According to MS2, Al4In2As5P in Cm (remark: doubtful: it includes the strain energy of another functional's geometry) has an energy of mixing from In6As5P and Al6As5P in the Cm structure of 4.578 meV/atom.